Calculated properties

Task: estimate the r2SCAN meta-GGA result for hexagonal VB2.
Answer: electronic DOS in a window of about ±0.4 eV centered on the Fermi energy 0.374 states/eV per atom

Q: What does DFT (PBEsol) give for rhombohedral Mg4PdAg2 in R-3m?
A: The electronic DOS in a window of about ±0.4 eV centered on the Fermi energy is 0.326 states/eV per atom.

Q: What does DFT-LDA give for a neutral native zirconium interstitial in rhombohedral Zr3N2 in R-3c (30-atom cell)?
A: The electronic DOS in a window of about ±0.4 eV centered on the Fermi energy is 0.493 states/eV per atom.

Q: What does optPBE-vdW give for a silicon atom occupying a germanium lattice site in orthorhombic Cu2GeS3 in Imm2 (1 in 5)?
A: The electronic DOS in a window of about ±0.4 eV centered on the Fermi energy is 0.135 states/eV per atom.

Task: estimate the DFT (PBEsol) result for a neutral hafnium vacancy defect (3-fold site) in hexagonal Hf3SnN2 in P63/mmc (36-atom cell).
Answer: electronic DOS in a window of about ±0.4 eV centered on the Fermi energy 0.358 states/eV per atom

Task: estimate the rVV10 result for an antimony atom occupying a tellurium lattice site (site 6 of 6) in trigonal HfMo3Se2Te6 in P3m1 (1 in 24).
Answer: electronic DOS in a window of about ±0.4 eV centered on the Fermi energy 0.290 states/eV per atom

Q: What does DFT (PBEsol) give for tetragonal Rh2NiAl3 in P4/mmm?
A: The electronic DOS in a window of about ±0.4 eV centered on the Fermi energy is 0.391 states/eV per atom, the arithmetic mean of the Voigt and Reuss shear moduli is 86.15 GPa, the Hill-averaged Young's modulus is 225.7 GPa, the elastic constant C11 is 288.2 GPa, the elastic constant C12 is 139.7 GPa and the elastic constant C13 is 170.8 GPa.

Q: What does r2SCAN meta-GGA give for tetragonal CdSn3Te4 in P4/mmm (remark: doubtful)?
A: The electronic DOS in a window of about ±0.4 eV centered on the Fermi energy is 0.148 states/eV per atom.